Simulation summary

| Formula | Symmetry | Functional | Volume [Å³/atom] |
|---|---|---|---|
| orthorhombic NiO3Sc | No. 62 | DFT (PBEsol) | 9 |